Computed values

| crystal | symmetry | system | functional | remark | highest Γ-point phonon frequency [cm⁻¹] |
|---|---|---|---|---|---|
| MgGeP2O8 | C2/m | - | r2SCAN | without LO-TO splitting | 1251 |
| Zr3VN4 | Pmm2, no. 25 | - | SevenNet-0 (machine-learned potential) | without LO-TO splitting | 620 |
| GaSeF | R3m, no. 160 | at 6 GPa | PET-OMAD-S+D3(BJ) (machine-learned potential) | without LO-TO splitting | 609 |
| ordered Al0.5In0.5OCl | Pmm2, no. 25 | - | vdW-DF3-opt1 | without LO-TO splitting | 714 |
| CaNi3ZnAl | P2/m, no. 10 | under uniaxial strain of -1.5% in the [100] direction, other dimensions fixed | PET-OMat-S (machine-learned potential) | without LO-TO splitting | 375 |
| Ag2CdSiSTe3 | Cm | - | PET-OMAD-S (machine-learned potential) | without LO-TO splitting | 447 |
| LiLuC2O6 | R-3 | +2.4% uniaxial strain along [0001] | PBEsol | without LO-TO splitting | 1429 |
| VWRhPt | Pmmm, no. 47 | [100], [001] shear strain component = +3% | HSEsol | without LO-TO splitting | 260 |